r²SCAN+rVV10 with HSE06 band edges run on BaSnO3(100)/zinc-blende BN(100) heterojunction finished: valence offset (film less substrate) = -0.385 eV, conduction offset (film less substrate) = -3.59 eV